Calculated properties

Calculations on the initial uptake of MoOF4 with no inhibitor on bare Mo(110) vs. β-Si3N4(0001), σ(OH) = 6.0 nm⁻², σ(NH) = 6.0 nm⁻² (under 10 Pa of precursor) with transition-state theory on optB88-vdW//r²SCAN+rVV10 (no better than guessing on published processes) (remark: r2SCAN+rVV10 missed its lab check on sticking probabilities; first steps on ideal surfaces, not a film's selectivity; the slab has a lower form; this approach missed its lab check on selectivity; uptake on Mo(110) may be too high; uptake on hydroxylated Si3N4 is rough) yield an orders of magnitude in uptake-rate ratio, Mo(110) over hydroxylated Si3N4, at 250 °C of 4.7, an orders of magnitude in uptake-rate ratio, Mo(110) over hydroxylated Si3N4, at 400 °C of 4.4 and an orders of magnitude in uptake-rate ratio, Mo(110) over hydroxylated Si3N4, at 550 °C of 4.3.